Calculated properties

TaSi2 (P6_222), scandium diffusion via vacancies, on the Ta sublattice, in a pair with one Ta vacancy by r²SCAN → Bader atomic charge of scandium in the transition-state configuration 1.37 e, μ(Sc) at the transition state 0 μB, saddle-point relaxation volume 8.4 Å3, minimum Sc-Si distance at the transition state 2.60 Å, minimum Sc-Ta distance at the transition state 3.22 Å
wurtzite GaN (P6_3mc), (Sc_{Ga} + Sn_{Ga}) complex, charge +1, atom: Sc with 4 N at 2.04 to 2.10 Å, part of the defect by r²SCAN → ground-state Bader charge of Sc 1.88 e
4H-SiC (P63mc), Sc on Si's site next to interstitial F, 4H polytype, charge -2, on the Si site with 4 C at 1.88 to 1.89 Å, atom: Sc with 4 C at 2.13 to 2.18 Å and 1 F at 2.21 Å, part of the defect by r²SCAN → ground-state Bader charge of Sc 1.71 e